Computed values

Task: estimate the r2SCAN meta-GGA result for Pb<sub>2</sub>SnTiO<sub>6</sub> in R3m (remark: doubtful: it includes the strain energy of another functional's geometry).
Answer: energy relative to the P4/mmm structure -22.50 meV/atom